First-principles data

According to HSE06 ΔSCF on r²SCAN geometries, a Zn atom (neighbours O at 1.89, 1.97 and 2.02 Å; H at 1.65 Å; nearest metal Ga at 3.16 Å; 1.65 Å from the defect) at interstitial H (charge -1; as H on metal; nearest metals Zn at 1.7 Å, In at 1.9 Å, Ga at 3.1 Å, Ga at 3.4 Å and Zn at 3.4 Å) in amorphous InGaZnO4 of low density (5.53 g/cm³) (remark: not checked against measurements; a learned potential made the glass; usually not the lowest form at this charge; without the cell's charged background, about 0.2 eV higher per unit of positive charge) has a Zn 2p XPS binding energy shift vs. the mean over Zn atoms in the defect-free film of -0.24 eV.